Computed values

1. CrB-type nickel monoboride: LDA (VWN) mean density of states in a window of roughly ±0.4 eV centred on EF 0.318 states/eV per atom
2. Ga2TeSe, two-dimensional crystal: r2SCAN+D3(BJ) calculated E_gap 1.73 eV